Calculated properties

1. O vacancy with 2 N in place of 2 O beside it near the interface of amorphous Al2O3 on bixbyite In2O3(001), distance to interface 1: 0.0 Å, bixbyite In₂O₃ side: HSE06 (remark: one site in one model; one charge is only metastable; the defect moves or rebonds away from this site; includes a wider rearrangement of the stack; this method missed its lab check) thermodynamic charge transition level ε(+3/0) above the valence-band maximum of bixbyite In₂O₃ 2.99 eV, thermodynamic charge transition level ε(+2/+1) above the valence-band maximum of bixbyite In₂O₃ 4.17 eV